Calculated properties

When Zn2GaPN4 (space group I-4) (+2% biaxial strain in the (001) plane) is calculated with PBEsol, the theoretical smallest direct gap is 2.831 eV.
We ran PBEsol+D3 on MgPbF6 (space group R-3) and found that its theoretical smallest direct gap is 2.791 eV.
We ran WC on GaAlB2P4 (space group Amm2) and found that its theoretical smallest direct gap is 0.640 eV.
When barium lithium orthosilicate (space group I-42m) is calculated with TASK, the theoretical smallest direct gap is 7.414 eV.